Calculated properties

| compound | space group | case | method | remark | result |
|---|---|---|---|---|---|
| GaAl3P2Sb2(010) slab | Cm | 10.3 Å film | r2SCAN+D3(BJ) | doubtful: it includes the strain energy of another functional's geometry | surface energy γ 0.82 J/m² |
| rubidium calcium bromide Rb2CaBr4 | C2/m | Te at the Br position (Te(Br)) (next to 2 Ca), 1 in 20 | r2SCAN+D3(BJ)-ATM | doubtful: it includes the strain energy of another functional's geometry | substitution energy 3.20 eV |
| niobium vanadium carbide Nb4VC5 | C2/m | (110) slab, 11.8 Å film | DFT-r2SCAN | - | mean NN distance 2.081 Å; film thickness (nucleus to nucleus) 10.90 Å; shortest interatomic contact 1.874 Å |
| ZrTa2Al4 intermetallic | I4/mmm | (101) slab, 4.2 Å film | DFT-r2SCAN | - | surface energy γ 1.98 J/m² |
| D019 WIr3(10-10) slab | P63/mmc | 19.0 Å film | TM | doubtful | average DOS within approximately ±0.2 eV of the Fermi level 0.655 states/eV per atom |
| gold germanide Au12Ge | Im-3 | - | DFT-r2SCAN | doubtful | average DOS within approximately ±0.4 eV of the Fermi level 0.351 states/eV per atom |
| In2AsSb | I-42d | P at the As position (P(As)), 1 in 8 | DFT (LDA) | doubtful: it includes the strain energy of another functional's geometry | substitution energy 0.02 eV |
| iridium boride IrB3 | P-6m2 | neutral Ir-site vacancy (V(Ir)), 72-atom cell | vdW-DF-cx | - | average DOS within approximately ±0.4 eV of the Fermi level 0.385 states/eV per atom |